- Ta2NbC3 (Cmmm): PET-OMat-S (machine-learned potential) ΔEf -0.60 eV per atom
- La4Zn2In (R-3m, No. 166): r2SCAN meta-GGA ΔEf -0.31 eV per atom